Simulation summary

According to r2SCAN ΔSCF, a Ga atom (with a share of the trapped electrons; neighbours O at 1.87, 1.88 and 1.93 Å; nearest metal In at 2.95 Å; 3.69 Å from the defect) at interstitial H (charge -1; as a hydroxyl; nearest metals Ga at 2.2 Å, Ga at 2.5 Å, Ga at 2.7 Å, Zn at 2.8 Å and In at 3.0 Å) in amorphous InGaZnO4 (remark: not checked against measurements; a learned potential made the glass; metals trap two of the electrons, and in HSE06 such forms are almost never as stable as charge +1; includes a lasting rearrangement of the glass; without the cell's charged background, about 0.2 eV higher per unit of positive charge) has a Ga 2p XPS binding energy shift vs. the mean over Ga atoms in the defect-free film of -0.54 eV. At the ωB97M-V/C-PCM//B3LYP-D4 level, the reaction HCl + Sn(OH)3(OGa(OH)2(H2O)) → GaCl(OH)2(H2O) + Sn(OH)4 in aqueous solution (undissociated molecules at 1 mol/L in pure water, no explicit solvent) (remark: checked against only a few measurements) shows a G(products) − G(reactants) at 25 °C of -58.8 kJ/mol. At the r2SCAN ΔSCF on r2SCAN+rVV10 geometries level, a B atom (in B2H6; bonded to 3 H, and to Ge of the surface) of reacted B2H6 (rearranged) on clean Ge(100)-p(2×2) with buckled dimers (coverage 0.78 per nm²) (remark: not checked against measurements; other products may be lower) shows a B 1s binding energy shift relative to B bonded to 4 H and B in gas-phase B2H6 of -3.68 eV, a ΔBE_initial-state(B 1s) vs. B bonded to 4 H and B in B2H6(g) of -0.68 eV and a relaxation contribution to the B 1s chemical shift, referenced to boron bonded to 4 H and one B in the free B2H6 molecule of -3.00 eV. At the harmonic transition-state theory on optB88-vdW//rev-vdW-DF2 level, the reaction cyclo[CH2CH2CH2CHCH]* → cyclo[CH2CH2CHCHCH]* + H* on Ru/Si-terminated CsCl-type RuSi(110) (remark: the same calculation in rev-vdW-DF2 missed its lab check on barriers) shows a log10 of the forward rate constant in s⁻¹ at 200 °C of 2.9, a log10 of the forward rate constant in s⁻¹ at 300 °C of 4.6, a log10 of the forward rate constant in s⁻¹ at 400 °C of 5.9, a log10 of the site-normalized backward rate constant in s⁻¹ at unit coverages, 300 °C of 7.5 and a log10 of the reactive sticking coefficient at 300 °C of -4.6. At the r2SCAN+rVV10 with HSE06 band edges + a hydrogenic model with r2SCAN's band mass level, Cl incorporated on the As sublattice in zinc-blende indium(III) arsenide (No. 216) (remark: spin-orbit coupling matters here, and is left out; this method missed its lab check) shows a charge-state transition level (2+/+) referenced to the VBM of 0.41 eV, a charge-state transition level (2+/+) under the CBM of 0.01 eV, a charge-state transition level (+/0) referenced to the VBM of 0.42 eV and a charge-state transition level (+/0) under the CBM of 0.00 eV. According to scalar-relativistic r2SCAN, the gallium–cesium neutral-atom pair in isolation (lowest electronic state found, spin-unrestricted) has a ⟨S²⟩(R = 0.3 Å) of 2.01, a ⟨S²⟩(R = 0.35 Å) of 1.00, a ⟨S²⟩(R = 0.4 Å) of 1.00, a ⟨S²⟩(R = 0.45 Å) of 6.00, a ⟨S²⟩(R = 0.5 Å) of 6.01 and a ⟨S²⟩(R = 0.6 Å) of 6.00. At the HSE06 on r2SCAN geometries level, an O atom (bonded to 2 Ga and 2 Zn; 2.60 Å from the defect) at an O vacancy (charge 0; the missing O was bonded to 3 Ga; nearest metals Ga at 1.5 Å, Ga at 1.7 Å, Ga at 2.3 Å, Ga at 3.1 Å and Zn at 3.1 Å) in amorphous In-Ga-Zn oxide (In:Ga:Zn = 1:4:1) (remark: such values missed their lab check; a learned potential made the glass) shows a ¹⁷O quadrupole coupling C_Q (eQV_zz/h) of 3.22 MHz. At the r2SCAN+rVV10 level, one CO2 molecule in BPSG (Si28B6P4O75 model, Si:B:P = 14:3:2) (at one cell's bottleneck, in a ring of 8 Si, 1 B, 2 P and 11 O atoms, centred 1.85 Å from the nearest atom of the undisturbed glass, closest contact C to O 2.52 Å, at the transition state) (remark: the glass is a bond-switching model) shows a total Bader charge of the molecule of -0.03 e, a r_max (longest bond in the molecule) of 1.168 Å, a maximum atomic displacement of the glass of 0.69 Å and a strain energy stored in the glass of 0.32 eV. At the PBEsol on r2SCAN+rVV10 geometries level, perovskite-phase SrHfO3 with Al occupying 1 of the Hf sites and F occupying 1 of the O sites in 8 formula units (lowest arrangement found, stress-free, space group P1, pseudocubic axes a ≤ b ≤ c) (remark: not checked against measurements) shows an average a-axis dynamical effective charge of fluorine of -1.30 e, a bb component of the Born effective charge tensor averaged over F sites of -1.28 e and an average Born effective charge of F along the c axis of -2.19 e. According to r2SCAN+rVV10, SiHMe3 adsorbed on α-quartz SiO2(0001) with 9.7 geminal silanols per nm² (coverage 0.70 per nm², intact) has an adsorbate net charge from Bader analysis of 0.02 e and an adsorbate-induced shift of the vacuum level of -0.20 eV. According to rev-vdW-DF2, the reaction MoCpN* → MoN* + (Cp)* on Mo/N-terminated β-Mo2N(001) (remark: DFT didn't follow the whole path) has a Mo-C bond length in the transition state (breaking bond) of 2.98 Å, an absolute value of the transition-state imaginary frequency, frozen slab of 47 cm-1, a q_ads(TS), net Bader charge of -1.22 e and a ZPE difference between transition state and initial state of -0.08 eV. According to detailed balance with unit sticking on r2SCAN+rVV10//rev-vdW-DF2, Al(CH3CH(CH2)CH3)Cl2/Al3Ti(110) (Al-terminated) (remark: the same calculation in rev-vdW-DF2 missed its lab check on binding energies) has a desorption rate constant at 200 °C, log10(k/s⁻¹) of -2.6, a desorption rate constant at 300 °C, log10(k/s⁻¹) of 0.9 and a desorption rate constant at 400 °C, log10(k/s⁻¹) of 3.4. At the PBE0-D3(BJ)/SMD//B3LYP-D4 level, the reaction Si(OH)F2-OSiH3 + CH3COOH (aq, Si-O cleavage, SiO2 cluster model) (3 further explicit waters, etchant at 1 mol/L, associative path) (remark: this method missed its lab check; the change with temperature is unreliable) shows a log10 of the pseudo-first-order Eyring rate constant per bond in s⁻¹ at 80 °C and 1 mol/L etchant of -0.1. According to ωB97X-D3(BJ), gaseous CuF(OH)⁺ (triplet, cation of: fluoro(hydroxo)copper) (remark: a ground state's spin is unsure) has a zero-point vibrational energy of 0.351 eV. At the r²SCAN level, an O atom (bonded to 2 In and 1 Ga; 3.15 Å from the defect) at interstitial H (charge -1; as H on metal; nearest metals Zn at 1.8 Å, In at 1.9 Å, Ga at 2.9 Å, Zn at 3.1 Å and In at 3.1 Å) in a-InGaZnO (In:Ga:Zn = 3:2:1) (remark: such values missed their lab check; a learned potential made the glass; usually not the lowest form at this charge) shows a ¹⁷O quadrupole coupling C_Q (eQV_zz/h) of 5.97 MHz and a quadrupolar asymmetry parameter ηQ of 0.18. According to a mean-field microkinetic model on rev-vdW-DF2 (worse than guessing on published processes), Ir grown by thermal ALD on Ir(111) from alternating pulses of (EtCp)Ir(CO)2 and CH3OH (doses: 10 Pa for 2 s then 100 Pa for 10 s, with 5 s purges) (remark: this model missed its lab check; the precursor already loosens a ligand as it lands; the model has no sink for the precursor's carbon, so any that stays limits growth; no growth of Ir, with solid C favoured; that may be false, as this functional puts deposition too far uphill) has a net Ir deposition per ALD cycle at 100 °C of 0.00 atoms/nm².